Simulation summary

Formula, System, Method, Remark, Initial-state O 1s binding-energy shift (relative to its element's mean in the defect-free film) [eV], Initial-state O 1s binding-energy shift (relative to the same atom without the defect) [eV]
non-crystalline InGaZnO4 formed by cooling at 3 kelvin per picosecond, "O atom (bonded to 2 In and 1 Ga; 3.33 Å from the defect) at interstitial H (charge +1; as a hydroxyl; nearest metals Zn at 2.4 Å, Zn at 2.5 Å, In at 2.6 Å, In at 2.8 Å and Ga at 3.3 Å)", DFT (r2SCAN), "not checked against measurements; a learned potential made the glass; without the cell's charged background, about 0.2 eV higher per unit of positive charge; with the core hole its sign may differ", 0.30, 0.25